DFT results

crystal, space group, functional, result
SrRh2B2, I4/mmm, r2SCAN, net magnetic moment 0.00 μB per atom
PdNi4O5, R-3m, r2SCAN+U, net magnetic moment 0.00 μB per atom
BiKF4, P4/mmm, r2SCAN, net magnetic moment 0.00 μB per atom
PbGeF4, P4/nmm, HSE06, calculated band gap 4.84 eV
AuCuCs2O2, Imm2, HSE06+D3, calculated band gap 2.36 eV
lanthanum oxide iodide, P4/nmm, r2SCAN, bulk modulus 23 GPa
TaInS3I, P-1, r2SCAN+rVV10, calculated band gap 0.15 eV
MnNaSeS, Pmmn, r2SCAN, volume 20.2 Å³ per atom